1. La2MnFeO6 (space group R-3), +2% uniaxial strain along [0001], other dimensions held: PET-OMat-S (machine-learned potential) (remark: not the ground state) E(ε) − E(0) 3.526 meV per atom, uniaxial tensile stress (negative in compression) 4.498 GPa
2. monoclinic Pt₇NiGe₃Si₅ (space group No. 6), biaxially strained by +2.4% in the (001) plane: MACE-MPA-0 (machine-learned potential) E(ε) − E(0) 11.16 meV per atom, mean biaxial stress (tension positive) 4.561 GPa
3. InGaZnO4 (space group R3m), -1.5% uniaxial strain along [0001]: CHGNet 0.3.0 (machine-learned potential) E(ε) − E(0) 1.175 meV per atom, uniaxial tensile stress (negative in compression) -2.005 GPa
4. orthorhombic Ir₂Pd₃ intermetallic (space group No. 71), +3.6% shear deformation between [001] and [100]: MACE-MPA-0 (machine-learned potential) E(ε) − E(0) 3.394 meV per atom, shearing stress 2.038 GPa
5. orthorhombic yttrium chromite, biaxially strained by -2% in the (100) plane: MACE-MPA-0+D3(BJ) (machine-learned potential) (remark: not the ground state) E(ε) − E(0) 8.596 meV per atom, mean biaxial stress (tension positive) -6.265 GPa
6. L10 NiFe (space group No. 123), biaxially strained by +2% in the (110) plane: MEAM (force field) E(ε) − E(0) 5.672 meV per atom, mean biaxial stress (tension positive) 3.881 GPa
7. Bi₂Se₂Te, ultrathin sheet, in-plane strain: +1.6%, biaxial: RPBE+D3 E(ε) − E(0) 3.428 meV per atom, avg. in-plane σ_2D (tension > 0) 1.180 N/m
8. trigonal ordered Ga₀.₇₅Al₀.₂₅As (space group No. 156), +1.5% [0001] uniaxial strain, lateral dimensions fixed: DFT-PBE E(ε) − E(0) 2.139 meV per atom, uniaxial tensile stress (negative in compression) 1.991 GPa
9. orthorhombic ordered Ge₀.₅Si₀.₅O₂ (space group No. 65), +3% [010] uniaxial strain, lateral dimensions fixed: PET-MAD-S 1.6 (machine-learned potential) E(ε) − E(0) 11.98 meV per atom, uniaxial tensile stress (negative in compression) 14.14 GPa
10. orthorhombic ordered Sn₀.₅Ge₀.₅ (space group No. 51), +2.25% shear deformation between [100] and [010]: PBE+D3(BJ) E(ε) − E(0) 0.961 meV per atom, shearing stress 0.454 GPa
11. tetragonal yttrium scandium indium nitride (Y₂Sc₂InN₅) (space group No. 139), biaxially strained by -0.8% in the (001) plane: DFT-PBEsol E(ε) − E(0) 1.977 meV per atom, mean biaxial stress (tension positive) -3.092 GPa
12. PbSi5N8 (space group R-3m), +1.5% biaxial strain in the (0001) plane: DFT-PBEsol E(ε) − E(0) 7.931 meV per atom, mean biaxial stress (tension positive) 8.813 GPa
13. trigonal ordered NbMoS₂.₅Se₁.₅ (space group No. 156), biaxially strained by +2.4% in the (0001) plane: r²SCAN+D3(BJ) E(ε) − E(0) 15.95 meV per atom, mean biaxial stress (tension positive) 5.419 GPa
14. monoclinic calcium manganese telluride (CaMnTe₂) (space group No. 12), [010] axis strained uniaxially by -2.25%: SevenNet-l3i5 (machine-learned potential) E(ε) − E(0) 2.406 meV per atom, uniaxial tensile stress (negative in compression) -1.197 GPa
15. orthorhombic gallium aluminum antimonide (Ga₅AlSb₆) (space group No. 21), -4.5% (001) biaxial strain, out-of-plane dimension fixed: PET-MAD-S 1.6 (machine-learned potential) E(ε) − E(0) 45.21 meV per atom, mean biaxial stress (tension positive) -6.183 GPa
16. rhombohedral SnGeSi₁₂ (space group No. 160), biaxially strained by -0.75% in the (0001) plane: GFN1-xTB (tight binding) E(ε) − E(0) 1.331 meV per atom, mean biaxial stress (tension positive) -1.201 GPa